Q: What does HSE06 give for the (101) surface of CaV2Ga4 (I4/mmm) (12.1 Å film) (remark: doubtful: it includes the strain energy of another functional's geometry)?
A: The surface energy is 1.57 J/m2.

Task: estimate the MACE-MPA-0 (machine-learned potential) result for a rhombohedral Pt3Rh(11-20) slab (R-3m) (t_film = 5.5 Å).
Answer: surface energy 2.09 J/m2

Task: estimate the HSE06 result for the (10-10) surface of BaGdO3 (R-3c) (7.1 Å film) (remark: doubtful: it includes the strain energy of another functional's geometry).
Answer: surface energy 0.61 J/m2

Q: What does HSE06 give for the (110) surface of Ti2NbSn (Ama2) (4.3 Å film) (remark: doubtful: it includes the strain energy of another functional's geometry)?
A: The surface energy is 1.81 J/m2.

Task: estimate the HSE06 result for a monoclinic Bi2In3Sr2(100) slab (C2/m) (t_film = 5.6 Å) (remark: doubtful: it includes the strain energy of another functional's geometry).
Answer: surface energy 0.37 J/m2

Q: What does HSE06 give for an orthorhombic Ni5Fe(010) slab (Cmmm) (t_film = 15.6 Å) (remark: doubtful: it includes the strain energy of another functional's geometry)?
A: The surface energy is 2.00 J/m2.

Task: estimate the r²SCAN result for a tetragonal SnIn2Rh2(100) slab (P4/mbm) (t_film = 10.6 Å).
Answer: surface energy 1.23 J/m2

Task: estimate the BEEF-vdW result for the (101) surface of Zr3NbPd2 (P4/mmm) (12.7 Å film) (remark: doubtful: it includes the strain energy of another functional's geometry).
Answer: surface energy 2.00 J/m2

Task: estimate the PBEsol result for the (11-20) surface of MgYNi2Si2 (P-3m1) (8.1 Å film).
Answer: surface energy 1.63 J/m2

Task: estimate the WC result for a tetragonal Sc3Mg5(100) slab (I4/mmm) (t_film = 12.6 Å) (remark: doubtful: it includes the strain energy of another functional's geometry).
Answer: surface energy 1.05 J/m2

Task: estimate the PBEsol result for a rhombohedral Ga2InBAs4(11-20) slab (R3m) (t_film = 7.8 Å).
Answer: surface energy 0.41 J/m2

Task: estimate the HSE06 result for the (010) surface of Sr2SnO2S2 (C2/m) (9.5 Å film).
Answer: surface energy 0.75 J/m2

Q: What does PBEsol give for a (11-20)-oriented surface of hexagonal indium (In) (P63/m) (t_film = 8.8 Å)?
A: The surface energy is 0.37 J/m2.
Measurements on In (I4/mmm) find a mean surface energy of 0.63 J/m² (generally measured just below melting point).

Q: What does MS1 give for a monoclinic In5NP3As(010) slab (Cm) (t_film = 8.1 Å) (remark: doubtful: it includes the strain energy of another functional's geometry)?
A: The surface energy is 0.57 J/m2.

Q: What does r²SCAN give for the (11-20) surface of K2AgAuTe2 (P-6m2) (9.4 Å film)?
A: The surface energy is 0.32 J/m2.

Task: estimate the MACE-MPA-0 (machine-learned potential) result for an orthorhombic In2RhLa(001) slab (Cmcm) (t_film = 15.8 Å).
Answer: surface energy 0.96 J/m2

Task: estimate the PET-OMat-S (machine-learned potential) result for a rhombohedral SnPbTe2(11-20) slab (R-3m) (t_film = 4.5 Å).
Answer: surface energy 0.14 J/m2

Task: estimate the HSE06 result for a tetragonal Pd3Se(100) slab (I-4) (t_film = 12.6 Å) (remark: doubtful: it includes the strain energy of another functional's geometry).
Answer: surface energy 0.94 J/m2

Task: estimate the SevenNet-l3i5 (machine-learned potential) result for a tetragonal NiZr4P(101) slab (P4/mcc) (t_film = 4.1 Å).
Answer: surface energy 1.39 J/m2

Task: estimate the HSE12 result for a rhombohedral Al3Pd4Ti(11-20) slab (R-3m) (t_film = 10.9 Å) (remark: doubtful: it includes the strain energy of another functional's geometry).
Answer: surface energy 1.48 J/m2

Q: What does r²SCAN give for a (001)-oriented surface of monoclinic vanadium sesquioxide (V2O3) (C2/m) (t_film = 12.9 Å) (remark: doubtful: the cells may be in different spin or electronic states, so their differences needn't come from the stated change)?
A: The surface energy is 0.00 J/m2.

Q: What does r²SCAN give for a rhombohedral Zn2Cd3S2Se3(11-20) slab (R3m) (t_film = 6.1 Å)?
A: The surface energy is 0.39 J/m2.

Q: What does HSE06 give for the (001) surface of SrMg4Ag2 (P42/mnm) (6.8 Å film) (remark: doubtful: it includes the strain energy of another functional's geometry)?
A: The surface energy is 0.78 J/m2.

Task: estimate the LDA result for the (001) surface of W2Mo (Cmcm) (4.5 Å film) (remark: doubtful: it includes the strain energy of another functional's geometry).
Answer: surface energy 3.52 J/m2